DFT results

* Ge₃Sn₄ (#164): PBEsol volume 24.3 Å³/atom
* MgCd₃ZnS₃Se₂ (#1), ordered P1 structure with 45% unlike-atom pairs: PBEsol (remark: doubtful: it relaxed to a cell whose proportions differ from the given one's by over 8%) volume 24.3 Å³/atom